r²SCAN predicts that Co1 Ga1 Ge1 Sc2 (C2/m) has a lattice constant a of 9.812 Å, a lattice constant b of 4.002 Å, a lattice constant c of 9.687 Å, a density of 5.668 g/cm³, a mean distance to the nearest neighbour of 2.533 Å and a β of the conventional cell of 116.2 °.
MS-PBEl predicts that Mn1 Ru1 V6 (P4/mmm) (remark: doubtful: it includes the strain energy of another functional's geometry) has a formation energy of -0.24 eV/atom.